Computed values

## BiCrPbSe6Sr [#216]
r2SCAN results
density of states within about 0.2 eV of the Fermi level: 0.695 states/eV per atom
spin polarisation near the Fermi level: 22.25 %
largest spin moment on one atom: 2.902 μB

## CuO2Sn, 2D sheet
PBE results
remark: doubtful
density of states within about 0.2 eV of the Fermi level: 0.234 states/eV per atom